Computed values

[CCSD(T)//ωB97X-D3(BJ)] gas-phase ion-pair formation e⁻ + InCpMe2 → InMe2⁺ + Cp⁻ + e⁻ (remark: not checked against measurements): thermochemical threshold energy at 0 K = 6.70 eV
[DD-PBE0 on HSE06 geometries] w-aluminum nitride, Ge-S pair (GeAl–SN), charge +1, spin 1/2, about Cs symmetry, nucleus: Al with 4 N at 1.88 to 1.92 Å, 2.67 Å from the atom with the most spin, mean of 2 alike (remark: this charge is never the stable one; the isotropic part lacks core polarization): isotropic ²⁷Al hyperfine coupling a = -12.5 MHz, axial ²⁷Al hyperfine coupling b (A∥ = a + 2b) = 2.99 MHz
[r²SCAN ΔSCF on r²SCAN+rVV10 geometries] a-SiO2 functionalized with OH at 4.1 groups/nm², Cl atom (bonded to Nb; Cl-Nb 2.33 Å; one of 4 alike) of intact adsorbed NbCl5, adsorbed at a surface density of 0.69 × 10¹⁴ per cm² (remark: not checked against measurements; one small patch, and a learned potential made the glass; the surface is metastable, as it has a lower form): core-level Cl 2p3/2 binding-energy shift (relative to Cl bonded to Nb in gaseous NbCl5, a mean over 5 such atoms) = -1.35 eV, initial-state part of the Cl 2p3/2 shift (relative to Cl bonded to Nb in gaseous NbCl5, a mean over 5 such atoms) = -0.69 eV, final-state (screening) part of the Cl 2p3/2 shift (relative to Cl bonded to Nb in gaseous NbCl5, a mean over 5 such atoms) = -0.66 eV
[harmonic transition-state theory on rev-vdW-DF2] reaction H2* → 2 H* on Al-terminated γ-TiAl(110) precovered with 4.4 N(CH3)2 per nm², A = 1.37 nm² (remark: this method missed its lab check on clean surfaces' barriers; the saddle is mainly another motion than the bond's breaking): log10 of the forward rate constant in s⁻¹ (200 °C) = 4.1, log10 of the forward rate constant in s⁻¹ (300 °C) = 5.2, log10 of the forward rate constant in s⁻¹ (400 °C) = 6.0, log10 of the backward rate constant in s⁻¹ (300 °C, per site at unit coverages) = -5.1, log10 of the reaction probability per collision from the gas (300 °C, if the layer doesn't block it) = -6.3
[rev-vdW-DF2] elementary step O2* → 2O* on Ir(111) in the presence of 3.1 acac* per nm², 1.61 nm² cell, acac: acetylacetonate (remark: this method missed its lab check on clean surfaces' barriers; the layer rearranges into a lower form than its reference; the layer has a lower arrangement that the search missed; counts from the reactant's rearranged layer; the search may have missed a lower arrangement of the layer): reverse activation barrier from the separately adsorbed products = 2.27 eV
[TASK] Ge vacancy near the interface of HfO2/SiO2 on Si0.75Ge0.25(001) pseudomorphically strained to Si, 7.3 Å from interface 4 toward the Si0.75Ge0.25 bulk, bottom (001) Si0.75Ge0.25/SiO2 boundary, bonds to 1 Ge + 3 Si (remark: one site in one model; a nearby site is lower; a lower state of another sort isn't counted; the defect moves or rebonds away from this site; not converged with the cell's size; the same calculation in HSE06 missed its lab check): effective correlation energy U (charge +1) = 0.32 eV, effective correlation energy U (charge 0) = 0.42 eV
[r2SCAN] Ga vacancy near the interface of amorphous SiO2 on amorphous InGaZnO4, 2.6 angstroms inside the InGaZnO4 (amorphous) from interface 1 (remark: one site in one model; a metastable level in HSE06; the glass itself may hold the carrier; the defect moves or rebonds away from this site; includes a wider rearrangement of the stack; the same calculation in HSE06 missed its lab check): transition level above valence band of amorphous InGaZnO4 (+2/+1) = 0.31 eV
[r2SCAN] polar orthorhombic ZrO2 with Sn substituting for 6.25% of the cations, biaxially strained (+2%) (111) film, single Zr30Sn2O64 SQS, coherent polarization reversal, O-crossing path through Pbcm (cation planes traversed) (remark: not checked against measurements): switching barrier = 172.7 meV per formula unit, energy of the reversed state relative to the start, with the dopants left in place = 6.7 meV per formula unit, spontaneous polarization (half the charge switched along c) = 76.9 μC/cm²
[LAK ΔSCF on r²SCAN geometries] amorphous indium gallium oxide with an atomic In:Ga ratio of 1:5, Ga atom (with a share of the trapped electrons; neighbours O at 1.91, 1.92 and 1.96 Å; nearest metal Ga at 2.48 Å; 1.51 Å from the defect) at an O vacancy (charge 0; the missing O was bonded to 3 Ga; nearest metals Ga at 1.5 Å, Ga at 1.5 Å, Ga at 3.4 Å, Ga at 3.7 Å and Ga at 3.7 Å) (remark: not checked against measurements; a learned potential made the glass; includes a lasting rearrangement of the glass): core-level Ga 2p binding-energy shift (relative to its element's mean in the defect-free film) = -0.47 eV
[G0W0@ωB97X-D3(BJ)//ωB97X-D3(BJ)] gaseous Sn(tBu)(NMe2), name: (tert-butyl)(dimethylamido)tin (remark: not checked against measurements): binding energy of occupied level 2 (counted from the highest, with levels of like energy grouped) = 8.4 eV, binding energy of occupied level 3 (counted from the highest, with levels of like energy grouped) = 10.1 eV, binding energy of occupied level 4 (counted from the highest, with levels of like energy grouped) = 11.6 eV, binding energy of occupied level 5 (counted from the highest, with levels of like energy grouped) = 12.9 eV, binding energy of occupied level 6 (counted from the highest, with levels of like energy grouped) = 13.1 eV, binding energy of occupied level 7 (counted from the highest, with levels of like energy grouped) = 13.6 eV
[r2SCAN] H_i at the SiO2/Al0.25Ga0.75N interface for both polarities of Al0.25Ga0.75N, 3.6 Å into the amorphous SiO2 from interface 1, the metal face, (0001), of Al0.25Ga0.75N against SiO2, bonded to 1 O at charge +1, bonded to 1 Si at charge -1, Fermi level at the VBM of Al0.25Ga0.75N, against H2 molecules (remark: one site in one model; the defect moves or rebonds away from this site; not converged with the cell's size; not checked against measurements): formation energy (charge 0) = 2.10 eV, formation energy (charge -1) = 2.96 eV
[RPBE//rev-vdW-DF2] cyclo[CCH(O)CH2CH2CCHCH2CH2]* on Rh(100) (remark: the same calculation in rev-vdW-DF2 missed its lab check; some starts fell apart, so it may be short-lived): formation energy (against H2O(g), CH4(g) and H2(g)) = 10.11 eV
[PBEsol] diffusion of the interstitial H along the coincidence interface of Si-terminated CoSi2(111) with Si-terminated 3C-SiC(111), 9:13 supercell match, relative rotation 13.9°, with the strain (1.5% and 1.5%) applied to SiC (remark: the same calculation in r2SCAN missed its lab check; an idealized interface): migration barrier (along [-101]) = 1.03 eV, migration barrier (along [1-21]) = 1.03 eV, migration barrier in the easiest direction minus the bulk's = 0.72 eV, migration barrier in the easiest direction minus the bulk's, plus the segregation energy = -0.10 eV
[PBEsol + Kubo-Greenwood] amorphous Ti60B15N25 (a-Ti60B15N25), melt-and-quench structure, atoms held fixed (remark: the same calculation in r2SCAN missed its lab check on glasses; some light atoms bonded to each other; a learned potential made the glass): residual resistivity = 216 μΩ cm
[LC-ωPBE-D3(BJ)/SMD//B3LYP-D4] aqueous-phase Si-N cleavage by HF + H3PO4 in Si(NHSiH3)2F-NHSiH3 (SiN cluster model), with 3 extra water molecules treated explicitly, 1 mol L⁻¹ preassembled etchant, via an associative pathway (remark: this method missed its lab check): Gibbs energy of the first intermediate relative to the separated reactants (adduct, 25 °C) = -10.4 kJ/mol, Gibbs energy of the second transition state relative to the separated reactants (H transfer, 25 °C) = -1.9 kJ/mol
[r2SCAN] amorphous indium gallium zinc oxide with an atomic ratio of In:Ga:Zn = 5:1:6, O atom (bonded to 1 Ga and 2 Zn; 2.77 Å from the defect) at an O vacancy with one H 2.6 Å away (charge -1; as H on metal; the missing O was bonded to 2 In and 2 Zn; the metals nearest to the vacant site are In at 1.6 Å, In at 1.9 Å, Zn at 2.6 Å, Zn at 2.7 Å and Zn at 2.9 Å) (remark: not checked against measurements; a learned potential made the glass; it may ionize in a larger cell; metals trap two of the electrons, and in HSE06 such forms are almost never as stable as charge +1; without the cell's charged background, about 0.2 eV higher per unit of positive charge; with the core hole its sign may differ): initial-state O 1s binding-energy shift (relative to its element's mean in the defect-free film) = -0.87 eV, initial-state O 1s binding-energy shift (relative to the same atom without the defect) = -0.23 eV
[r2SCAN] amorphous indium zinc oxide with an atomic In:Zn ratio of 1:1, Zn atom (bonded to 4 O; 3.71 Å from the defect) at an O vacancy holding one H (charge -1; as H on metal; the missing O was bonded to 1 In and 2 Zn; nearest metals Zn at 1.8 Å, In at 2.4 Å, Zn at 2.4 Å, In at 3.4 Å and Zn at 3.7 Å) (remark: not checked against measurements; a learned potential made the glass; it may ionize in a larger cell; metals trap two of the electrons, and in HSE06 such forms are almost never as stable as charge +1; without the cell's charged background, about 0.2 eV higher per unit of positive charge; with the core hole its sign may differ): initial-state Zn 1s binding-energy shift (relative to its element's mean in the defect-free film) = -0.13 eV, initial-state Zn 1s binding-energy shift (relative to the same atom without the defect) = -0.07 eV
[r²SCAN+rVV10] rearranged configuration of F-bearing a-HfO2 after HF adsorption at 5.0 molecules/nm², cell area 1.20 nm² (remark: a rebuilt layer, which a real surface needn't reach; one patch of a glass that a learned potential made): mean Bader charge before the modification (surface F bonded to 1 H of the added atoms) = -0.77 e, mean Bader charge after the modification (surface F bonded to 1 H of the added atoms) = -0.76 e, mean length of the intact back bonds to Hf before the modification (surface F bonded to 1 H of the added atoms) = 2.095 Å, mean length of the intact back bonds to Hf after the modification (surface F bonded to 1 H of the added atoms) = 2.155 Å
[r²SCAN on HSE06 geometries] h-boron nitride, N-N pair (NB–NB), q = -1, S = 1/2, approximately C1 symmetry, experimental lattice (remark: a lower, rearranged state exists): net spin on all the B atoms = 0.15 electrons, net spin on all the N atoms = 0.85 electrons
[LAK on r²SCAN geometries] amorphous indium gallium zinc oxide with an atomic ratio of In:Ga:Zn = 1:2:1, O atom (bonded to 2 Ga and 1 Zn; 3.63 Å from the defect) at interstitial H (charge -1; as a hydroxyl; nearest metals Ga at 2.4 Å, Ga at 2.5 Å, In at 3.1 Å, Ga at 3.3 Å and Ga at 3.3 Å) (remark: such values missed their lab check; a learned potential made the glass; metals trap two of the electrons, and in HSE06 such forms are almost never as stable as charge +1; includes a lasting rearrangement of the glass): quadrupole coupling C_Q of ¹⁷O = 5.72 MHz
[LAK on r²SCAN geometries] Se-doped cubic BN (F-43m) with 1.56% of the N sites substituted (1.3×10²¹ cm⁻³), neutral dopants arranged periodically, fixed undoped r2SCAN cell, without spin-orbit interaction (remark: not checked against measurements): calculated band gap of the undoped host = 5.527 eV
[PBEsol on rescaled r²SCAN geometries] cubic ruthenium aluminide (space group Pm-3m), freestanding 1.12-nm-thick (111)-oriented thin film, 13 atomic layers, Al-terminated on both sides, ordered O adlayer of 6.5 atoms/nm² on the top surface: density of states at the Fermi level (per atom of the conductor) = 0.893 states/(eV atom)
[RPBE//rev-vdW-DF2] decomposition of H2O* to OH* + H* on Ru/Si-terminated RuSi(110) in the CsCl structure type, preloaded with 13.4 O/nm², A = 0.97 nm² (remark: the layer has a lower arrangement that the search missed; the surface itself rearranges; the layer rearranges into a higher form than its reference, and a lower one may exist; may include a further rebuilding of the surface; any barrier to entering the layer is left out): energy of the transition state relative to the gas-phase reactant = 0.79 eV
[PBEsol ΔSCF on r²SCAN+rVV10 geometries] hydroxylated wurtzite ZnO(0001) with a bridging OH density of 5.6 × 10¹⁴ cm⁻², N atom (in C8H24N4Ta; bonded to 2 C and Ta; N-C 1.45 Å, N-Ta 2.03 Å) of the adsorbed product of the step O-H* + Ta(NMe2)5 → O-Ta(NMe2)4* + HNMe2, adsorbed at a surface density of 0.92 × 10¹⁴ per cm² (remark: not checked against measurements; the slab has an unscreened polarization field; the product may have lower forms): core-level N 1s binding-energy shift (relative to N bonded to 2 C and Ta in gaseous Ta(NMe2)5, a mean over 5 such atoms) = -2.09 eV